Simulation summary

Q: What does GGA-PBEsol give for Zn$_{2}$TeSO$_{8}$ (P$\bar{4}$m2)?
A: The average volume per atom is 22.7 Å^3/atom.

Task: estimate the rMS-RPBEl result for TaNbAu8Ag2 (P4/mmm) (-1.5% uniaxial strain along [001]).
Answer: average DOS within approximately ±0.4 eV of the Fermi level 0.468 states/eV per atom

Q: What does PET-OMat-S (machine-learned potential) give for Sr$_{2}$Fe$_{2}$BiSbN (Cm)?
A: The incompressibility is 53 GPa.

Task: estimate the PET-OMat-S (machine-learned potential) result for Fe$_{2}$CoNiB$_{4}$ (iron cobalt nickel boride) (Pm) (Pm configuration).
Answer: average volume per atom 7.9 Å^3/atom

Task: estimate the HSE result for ordered CdS$_{0.5}$Se$_{0.5}$ (Cccm).
Answer: average volume per atom 21.7 Å^3/atom

Task: estimate the HISS result for TiNb$_{3}$S$_{4}$Se$_{4}$ (P3m1).
Answer: magnetic moment per atom 0.24 Bohr magnetons per atom

Task: estimate the WC result for ordered YAs$_{0.125}$P$_{0.375}$Sb$_{0.5}$ (I4/mmm) (remark: doubtful: it includes the strain energy of another functional's geometry).
Answer: E$_{form}$ -1.37 eV/atom

Q: What does r²SCAN+D3(BJ) give for ZrO$_{3}$ (zirconium oxide) (Cmcm) (under 4.5 GPa)?
A: The average volume per atom is 11.2 Å^3/atom.

Q: What does r²SCAN+rVV10 give for Ti4ZrFe5 (P4/mmm) (at 6 GPa)?
A: The average DOS within approximately ±0.2 eV of the Fermi level is 0.236 states/eV per atom.

Q: What does GGA-PBEsol give for BaSbAs (P2$_{1}$/m)?
A: The E$_{form}$ is -0.81 eV/atom.

Task: estimate the PET-OMat-S (machine-learned potential) result for Mg2ZnAl (P4mm).
Answer: θ$_{D}$ from elastic constants 259.8 K

Task: estimate the GGA-PBEsol result for orthorhombic dichromium boride (uniaxially strained by +3% along [100]).
Answer: strain energy 12.45 meV atom⁻¹ and tension-positive uniaxial stress 14.42 GPa

Task: estimate the EAM (force field) result for alpha′-CoFe (remark: without LO-TO splitting).
Answer: top zone-centre optical mode 289 cm⁻¹

Q: What does r²SCAN give for the Co-Ni-Ga compound CoNi$_{2}$Ga (P4/mmm)?
A: The calculated electronic band gap is 0.00 eV.

Task: estimate the rev-vdW-DF2 result for Mg2Au2Ga (P4/mbm).
Answer: average DOS within approximately ±0.2 eV of the Fermi level 0.318 states/eV per atom

Q: What does HSE give for MnS$_{6}$F$_{2}$ (C2/m) (biaxially strained by -3.6% in the (010) plane)?
A: The largest local magnetic moment (spin contribution) is 4.220 μ_B.